GaInMgCa (F-43m, cubic) / r²SCAN / lightness in the CIE L*a*b* color space: 91 / CIELAB a* (+ red, − green): -4 / colour coordinate b*: 24 / CIELAB chroma C*: 25
GaPt5Mg6 (Immm, orthorhombic) / r²SCAN / lightness in the CIE L*a*b* color space: 84 / CIELAB a* (+ red, − green): 0.00 / colour coordinate b*: 6 / CIELAB chroma C*: 6
CuInZrTeSe2 (Cmcm) / r²SCAN+rVV10 / lightness in the CIE L*a*b* color space: 72 / CIELAB a* (+ red, − green): 1 / colour coordinate b*: 2 / CIELAB chroma C*: 2
Al3Zn2La2 (C2/m, monoclinic) / r²SCAN / lightness in the CIE L*a*b* color space: 82 / CIELAB a* (+ red, − green): -1 / colour coordinate b*: -2 / CIELAB chroma C*: 2
TlLi3 (Fm-3m, cubic) / r²SCAN / lightness in the CIE L*a*b* color space: 87 / CIELAB a* (+ red, − green): 6 / colour coordinate b*: 41 / CIELAB chroma C*: 42
Nb7P4 (C2/m, monoclinic) / r²SCAN / lightness in the CIE L*a*b* color space: 79 / CIELAB a* (+ red, − green): 0.00 / colour coordinate b*: 2 / CIELAB chroma C*: 2
Pt5AlSn (P4/mmm) / r²SCAN / lightness in the CIE L*a*b* color space: 83 / CIELAB a* (+ red, − green): 3 / colour coordinate b*: -5 / CIELAB chroma C*: 5
GaRu5W2B2 (P4/mbm, tetragonal) / r²SCAN / lightness in the CIE L*a*b* color space: 78 / CIELAB a* (+ red, − green): 1 / colour coordinate b*: 1 / CIELAB chroma C*: 1
SnZnPd6Ba2 (C2/m, monoclinic) / r²SCAN / lightness in the CIE L*a*b* color space: 78 / CIELAB a* (+ red, − green): -2 / colour coordinate b*: -1 / CIELAB chroma C*: 2
Cu4Zr3Si6 (I4/mmm, tetragonal) / r²SCAN / lightness in the CIE L*a*b* color space: 78 / CIELAB a* (+ red, − green): 0.00 / colour coordinate b*: 5 / CIELAB chroma C*: 5
LiSrSnN (I4mm) / r²SCAN / lightness in the CIE L*a*b* color space: 62 / CIELAB a* (+ red, − green): 10 / colour coordinate b*: -8 / CIELAB chroma C*: 13
Ga2AgCa8 (C2/m, monoclinic) / r²SCAN / lightness in the CIE L*a*b* color space: 79 / CIELAB a* (+ red, − green): -1 / colour coordinate b*: -2 / CIELAB chroma C*: 2
Pd3Ni3Ti2 (Pmmm, orthorhombic) / r²SCAN / lightness in the CIE L*a*b* color space: 85 / CIELAB a* (+ red, − green): -1 / colour coordinate b*: -1 / CIELAB chroma C*: 1
Ga3Ni4Ba2Si (P-4m2, tetragonal) / r²SCAN / lightness in the CIE L*a*b* color space: 78 / CIELAB a* (+ red, − green): 0.00 / colour coordinate b*: 9 / CIELAB chroma C*: 9
Sn2SmLi (Cmcm, orthorhombic) / r²SCAN / lightness in the CIE L*a*b* color space: 77 / CIELAB a* (+ red, − green): 2 / colour coordinate b*: 2 / CIELAB chroma C*: 3
InIr2Mg3La3 (P-62m, hexagonal) / r²SCAN / lightness in the CIE L*a*b* color space: 79 / CIELAB a* (+ red, − green): 1 / colour coordinate b*: 0.00 / CIELAB chroma C*: 1